Calculated properties

## Zn2SiO4-V [Imma], In substituting for Zn (site 2 of 3), 1 in 8
MACE-MPA-0 (machine-learned potential) results
substitution energy E_sub: 0.7 eV

## ZnWO4 [P2/c], As substituting for W, 1 in 4
r2SCAN+rVV10 results
substitution energy E_sub: 6.3 eV

## hafnium indium carbide [R3m, #160], point defect Nb_Hf (site 1 of 2), site fraction 1/14
mBEEF results
remark: doubtful: it includes the strain energy of another functional's geometry
substitution energy E_sub: 0.6 eV

## Ti10Si7 [P-31m, #162], point defect As_Si (12-fold site), site fraction 1/14
r2SCAN results
substitution energy E_sub: -0.7 eV

## ordered Sn0.5Ge0.5Te [C2, #5], point defect Tl_Sn (site 2 of 3), site fraction 1/9
PBEsol results
remark: doubtful
substitution energy E_sub: 0.0 eV

## ordered In2.5Ga0.5N2As [P1, #1], point defect P_As (next to 1 Ga and 3 In), site fraction 1/4
r2SCAN+rVV10 results
substitution energy E_sub: -0.3 eV

## diamond cubic Si [Fd-3m], Ru substituting for Si, 1 in 54
PET-OMat-S (machine-learned potential) results
substitution energy E_sub: 1.6 eV

## ordered Mg0.375Zn0.625Se0.5Te0.5 [Pm, #6], point defect Sb_Te (site 3 of 4), site fraction 1/8
MACE-MPA-0+D3(BJ) (machine-learned potential) results
substitution energy E_sub: 1.5 eV

## ordered KCaP0.5As0.5 [P4mm, #99], point defect Si_As, site fraction 1/4
WC results
remark: doubtful: it includes the strain energy of another functional's geometry
substitution energy E_sub: 3.0 eV

## TlMo2O2Cl7 [P-1], Sb substituting for Mo (5-fold site), 1 in 8
PBEsol results
substitution energy E_sub: 3.4 eV

## Ti2MoCo [P4/mmm], Ni substituting for Co, 1 in 8
MACE-MPA-0 (machine-learned potential) results
substitution energy E_sub: -0.1 eV

## ZnSiO3 [Ibam], Ni substituting for Si, 1 in 8
HSE06 results
remark: doubtful: it includes the strain energy of another functional's geometry
substitution energy E_sub: 8.9 eV

## MgGa2SnAs4 [I-42m, #121], point defect Cd_Ga, site fraction 1/10
PBEsol results
remark: doubtful
substitution energy E_sub: 0.9 eV

## Hf2TaAu [P4/mmm], Mn substituting for Ta, 1 in 8
SevenNet-0 (machine-learned potential) results
substitution energy E_sub: -0.1 eV

## Hf3Ta4C7 [P-1], W substituting for Hf (site 2 of 2), 1 in 6
HSE06 results
remark: doubtful: it includes the strain energy of another functional's geometry
substitution energy E_sub: 2.9 eV

## NbCo4Ni [F-43m, #216], point defect Ta_Nb, site fraction 1/4
AM05 results
remark: doubtful: it includes the strain energy of another functional's geometry
substitution energy E_sub: -0.2 eV